First-principles data

[r2SCAN] (101)-oriented digallium pentatelluride surface (#87), 15.4 Å film: valence band maximum below the vacuum level = 5.4 eV